Computed values

Q: What does DFT-r2SCAN give for Ba$_{3}$Ga$_{2}$Ge$_{2}$ in Immm, no. 71?
A: The calculated density is 5.29 g cm⁻³, the signed distance to the hull of all other phases (positive above) is -18 meV per atom, the cohesive energy per atom is 3.47 eV/atom and the density of states at the Fermi level is 0.33 per eV per atom.

Task: estimate the r2SCAN+DMFT at 600 K with no U on the anions and a fixed double counting, paramagnetic, at long wavelengths result for NiV$_{2}$O$_{5}$ in Cmcm, no. 63 (double counting: fixed, bands: r2scan, kelvin: 600, wavelength: 633).
Answer: long-wavelength refractive index from DMFT 3.00